| Crystal | Case | Functional | Remark | Result |
|---|---|---|---|---|
| missing O atom near the interface of amorphous Al₂O₃ with amorphous InGaZnO₄ | a-Al₂O₃ side, 0.6 Å from interface 1, site with 3 Al nearest neighbors | HSE06 | one site in one model | net spin polarization N↑ − N↓ in charge state +2 0.00 μ_B; d_min(Al–Al) across the vacancy, q = +2 4.13 Å |
| Si on C's site near the interface of SiO2 on the polar faces of 4H-SiC | 3.0 Å into the 4H-SiC from interface 2, the C face, (000-1), of 4H-SiC against SiO2, at a site bonded to 4 Si | HSE06 | one site in one model | net spin polarization N↑ − N↓ in charge state 0 0.00 μ_B; closest-neighbor bond length of the Si atom, to another Si, charge state 0 2.172 Å; q_IAO(Si), charge state 0 -0.28 e |
| SiO₂/Si(110) interface with a nearby oxygen vacancy | a-SiO₂ side, 2.6 Å from interface 2, site with 2 Si nearest neighbors | HSE06 | one site in one model | net spin polarization N↑ − N↓ in charge state +1 1 μ_B; d_min(Si–Si) across the vacancy, q = +1 3.90 Å; Hirshfeld spin moment of the Si atom carrying the most spin, charge state +1 0.66 μ_B |
| an O vacancy with added F near the interface of amorphous SiO2 on amorphous InGaZnO4 (model 2) | 0.4 Å into the amorphous SiO2 from interface 1 | HSE06 | one site in one model | net spin polarization N↑ − N↓ in charge state -1 0.00 μ_B; d(F–Si), shortest bond of the F atom, q = -1 1.615 Å; q_IAO(F), charge state -1 -0.50 e |